Calculated properties

Q: What does LC-ωPBE-D3(BJ)/SMD//B3LYP-D4 give for the aqueous cleavage of the Si-N bond of Si(OH)3-NHSiH3 (a cluster model of silicon nitride) by acid hydrolysis with H3O⁺ (no further explicit waters, etchant at 1 mol/L, associative path) (remark: this method missed its lab check; with so few waters the barrier may be far off; ωB97M-V's Si-N barriers are far below those from measured etch rates)?
A: The Gibbs free energy barrier at 25 °C (largest rise from the reactants or any preceding minimum) is 59.1 kJ/mol and the decadic logarithm of the Eyring–Polanyi rate per bond in s⁻¹ at 25 °C with etchant at 1 mol dm⁻³ is 2.4.

Task: estimate the r2SCAN+rVV10 result for the band of the antisymmetric Hf-Cl stretch of Cl bonded to Hf and Rh (one mode per cell) at the reacting site after the step HfCl4 → HfCl3* + Cl* on bare Rh(111) (1.0 nm² cell) (remark: such values missed their lab check in r2SCAN+rVV10; noisy force constants; the product may have lower forms).
Answer: harmonic wavenumber 321 cm^-1

Q: What does HISS give for Co on Zn's site in zinc-blende ZnS (F-43m) (net spin 3 μB at charge 0 and 2 μB at charge -1) (remark: such values missed their lab check)?
A: The reorganization energy in charge state 0, from the optimized geometry of charge state -1 is 0.28 eV, the Huang–Rhys factor on the q = 0 potential energy surface, starting from the q = -1 structure is 11, the ħω_eff, charge state q = 0, along the 0/-1 configuration coordinate is 21 meV, the reorganization energy in charge state -1, from the optimized geometry of charge state 0 is 0.27 eV, the Huang–Rhys factor on the q = -1 potential energy surface, starting from the q = 0 structure is 11 and the ħω_eff, charge state q = -1, along the 0/-1 configuration coordinate is 21 meV.

Task: estimate the PBEsol (partly with r2SCAN force constants) + T-matrix and Boltzmann transport result for Sc on In's site in bixbyite In2O3 (Ia-3) (C2-symmetric In site, charge +2, no free-carrier scattering, 1e20 defects/cm³) (remark: the same calculation in r2SCAN missed its lab check on dopants that give free carriers).
Answer: avg. phonon-defect scattering rate (ΔM only, f = 0.5 THz) 0.0062 ns⁻¹, avg. phonon-defect scattering rate (ΔM only, f = 1 THz) 0.094 ns⁻¹, avg. phonon-defect scattering rate (ΔM only, f = 1.5 THz) 0.46 ns⁻¹, avg. phonon-defect scattering rate (ΔM only, f = 2 THz) 1.4 ns⁻¹, avg. phonon-defect scattering rate (ΔM only, f = 3 THz) 7.1 ns⁻¹ and avg. phonon-defect scattering rate (ΔM only, f = 4 THz) 26 ns⁻¹

Q: What does transition-state theory with Eckart tunneling on ωB97M-V//ωB97X-D3(BJ) give for the gas-phase protolysis of the iridium acetylacetonate Ir(acac)(CO)2 by CH3SH to give Ir(CH3S)(CO)2 + Hacac (enol) (Hacac: acetylacetone (enol), acac: acetylacetonate) (remark: this method missed its lab check on rates; in ωB97M-V at 300 °C it's limited by the products' separation, so only an upper bound; part of the path wasn't followed, so the barrier may be higher)?
A: The log10 of the bimolecular rate constant in cm³/(molecule·s) at 100 °C (high-pressure limit) is -22.3, the log10 of the bimolecular rate constant in cm³/(molecule·s) at 200 °C (high-pressure limit) is -19.3, the log10 of the bimolecular rate constant in cm³/(molecule·s) at 300 °C (high-pressure limit) is -17.6 and the log10 of the bimolecular rate constant in cm³/(molecule·s) at 400 °C (high-pressure limit) is -16.9.

Task: estimate the G0W0@ωB97X-D3(BJ)//ωB97X-D3(BJ) result for gaseous Ga(NMe2) (name: (dimethylamido)gallium).
Answer: binding energy of occupied level 1 counted down from the HOMO, degenerate levels counted once 8.2 eV

Task: estimate the LAK on r2SCAN geometries result for a Ga atom (bonded to 5 O; 2.87 Å from the defect) at interstitial H (charge -1; as H on metal; nearest metals Ga at 1.7 Å, Ga at 1.8 Å, Ga at 2.6 Å, Ga at 2.9 Å and Ga at 3.2 Å) in amorphous Ga2O3 (remark: such values missed their lab check; a learned potential made the glass; usually not the lowest form at this charge).
Answer: nuclear quadrupole coupling constant C_Q of ⁷¹Ga 7.7 MHz

Q: What does r²SCAN give for a Zn atom (bonded to 4 O; to 5 O without the defect; 3.57 Å from the defect) at interstitial H (charge -1; as a hydroxyl; nearest metals Zn at 2.2 Å, Zn at 2.4 Å, Ga at 2.4 Å, Zn at 2.7 Å and Zn at 2.8 Å) in amorphous In-Ga-Zn oxide (In:Ga:Zn = 1:3:6) (remark: not checked against measurements; a learned potential made the glass; metals trap two of the electrons, and in HSE06 such forms are almost never as stable as charge +1; includes a lasting rearrangement of the glass; without the cell's charged background, about 0.2 eV higher per unit of positive charge; with the core hole its sign may differ)?
A: The initial-state zinc 1s core-electron binding energy minus its mean value in the film without defects is 0.18 eV and the defect-induced initial-state shift in the Zn 1s binding energy of the same atom is -0.09 eV.

Q: What does PBEsol on HSE06 geometries give for a Si vacancy (charge -1; spin moment 1 μB; 4.9 Å into the Si0.5Ge0.5 from the interface; nearest its centre are Si at 1.9 Å, Si at 1.9 Å and Ge at 2.0 Å) in a stack of Si0.5Ge0.5 grown pseudomorphically on Si(001) (remark: atoms' shifts narrowly missed their lab check; one small model of the interface)?
A: The defect-induced initial-state Ge 2p core-level shift for one atom 3.8 Å from the defect center is -0.22 eV, the initial-state ΔBE(Si 2p) due to the defect (avg. of 2 atoms, 3.8 Å from defect center) is -0.22 eV, the change in Ge 2p binding energy on introducing the defect (initial-state model, 2-atom average for the lower-valued of 2 kinds of site 3.9 Å from the defect centre) is -0.32 eV, the initial-state ΔBE(Ge 2p) due to the defect (single atom, higher ΔBE of 2 site types 3.9 Å from defect center) is -0.23 eV, the defect-induced initial-state Si 2p core-level shift for one atom 3.9 Å from the defect center is -0.36 eV and the defect-induced initial-state Si 2p core-level shift for one atom 4.0 Å from the defect center is -0.35 eV.

Task: estimate the r²SCAN result for a S_Ge-C_Ge pair in Ge (lowest-energy structure taken separately for each charge).
Answer: relaxation volume in charge state 0 -16.4 Å^3, dE_f/dε for biaxial strain in the (001) plane, tension positive, q = 0 96 meV/%, strain derivative of the defect formation energy for uniaxial stress along [110] (tensile strain positive), charge state 0, minimum over defect orientations -14 meV/% and dE_f/dε for uniaxial stress ∥ [110] (ε > 0 in tension, q = 0, max. over orientations) 108 meV/%

Task: estimate the r2SCAN+rVV10 result for non-polar orthorhombic (Pbcn) HfO2 with La on 6.25% of the cation sites and compensating vacancies on 1.56% of the O sites (clamped to the polar phase's (001) plane at -2% biaxial strain, in its own lowest orientation, one quasi-random Hf30La2O63 cell) (remark: not checked against measurements).
Answer: min(a_pc, b_pc, c_pc) 4.943 Å, intermediate edge length of the pseudocubic cell 5.158 Å and length of the longest pseudocubic cell edge 5.693 Å

Task: estimate the r2SCAN ΔSCF result for an In atom (neighbours O at 2.12, 2.15, 2.17, 2.19, 2.29 and 2.31 Å; nearest metal Ga at 3.15 Å) in amorphous In-Ga oxide (In:Ga = 1:2) (defect-free, quenched sample 3) (remark: not checked against measurements; a learned potential made the glass).
Answer: In 3d core-level binding energy shift relative to the In average in the defect-free film 0.18 eV